r²SCAN gives YAsTe (Pnma) a binding energy of a hydrogen-like donor of 4.5 meV, an orbital radius of a hydrogen-like donor of 64.4 Å and a static permittivity that screens a point charge of 24.5.
r²SCAN predicts that Ga2Ag2SeS3 (C2) has a binding energy of a hydrogen-like donor of 25.8 meV, an orbital radius of a hydrogen-like donor of 29.4 Å and a static permittivity that screens a point charge of 9.5.